Simulation summary

Compound & Symmetry & Case & Functional & Remark & Heat of formation [eV/atom] \\
\hline
Ni2Mn2Ba2SbAs3 & C2 & - & GGA-PBEsol & - & -0.58 \\
La2Ge2Se & R-3m & - & GGA-PBEsol & - & -1.26 \\
Ta4V2C3 & P3m1 & - & r2SCAN-L & doubtful: it includes the strain energy of another functional's geometry & -0.59 \\
Bi4PbSnCd2 & I-4 & - & GGA-PBEsol & - & 0.15 \\
Ta3Te & Pm-3n & - & LAK & - & 0.09 \\
In4BAs5 & Imm2 & - & HSE & - & -0.16 \\
BaAu2Ga2 & I4/mmm & - & SOGGA & - & -0.56 \\
AgPSe & Pnma & - & SOGGA & - & 0.00 \\
Al3In4P6Sb & Cm & - & DFT-LDA & doubtful: it includes the strain energy of another functional's geometry & -0.31 \\
In3P2As & C222 & - & r²SCAN & - & -0.38 \\
Rb2SeCl4Br2 & I4/mmm & - & GGA-PBEsol & - & -1.18 \\
WV3Si2C2 & P3m1 & - & GGA-PBEsol & - & -0.48 \\
Sr3Si5 & P-62m & - & DFT-LDA & - & -0.45 \\
CdLiP & R-3m & - & GGA-PBEsol & - & -0.42 \\
In2Ga4AlSb7 & Imm2 & - & PET-OMAD-S+D3(BJ) (machine-learned potential) & - & -0.03 \\
Hg4BeSe5 & I-4 & - & r2SCAN+D4 & doubtful: it includes the strain energy of another functional's geometry & -0.36 \\
K2LiNaS2 & C2 & - & HSE & doubtful: it includes the strain energy of another functional's geometry & -1.05 \\
GaAuTi & F-43m & - & GGA-PBEsol & - & -0.43 \\
Al3Rh2Ru & P4/mmm & - & DFT-LDA & - & -0.99 \\
AlSc3C & Cmmm & - & MACE-MPA-0 (machine-learned potential) & - & -0.53 \\
ordered Ta0.5Nb0.5B2 & Pmmm & 1:1 superlattice & GGA-PBEsol & - & -0.76 \\
PbSn2Si5 & Cm & - & r2SCAN+SOC & - & 0.20 \\
BiAlCdTe & R3m & - & PET-OMAD-S (machine-learned potential) & - & -0.14 \\
Ba2AlNbO6 (barium aluminum niobate) & P4/mmm & - & r²SCAN & - & -3.23 \\
TaVC & P21/m & - & GGA-PBEsol & - & -0.54 \\
Mo2Ir & P-6m2 & - & r²SCAN & - & 0.03 \\
ordered Sc0.5In0.5N & P4/nmm & - & r2SCAN+D3(BJ) & - & -1.11 \\
NbW2TiSi4 & Pmm2 & - & HSE & doubtful: it includes the strain energy of another functional's geometry & -0.24 \\
C15b Laves phase Ni4MgCa & - & - & GGA-PBEsol & - & -0.19 \\
Al2ZnGeN4 & Pm & - & r²SCAN & - & -0.93 \\
AlNiPdHf & P63mc & - & MACE-MPA-0 (machine-learned potential) & - & -0.72 \\
Sc2N & R-3m & - & HSE & doubtful: it includes the strain energy of another functional's geometry & -1.35 \\